DFT results

YWO4 (space group C2/c) by SevenNet-0 (machine-learned potential) (remark: without LO-TO splitting) -> highest-frequency Γ mode without LO–TO splitting 699 cm-1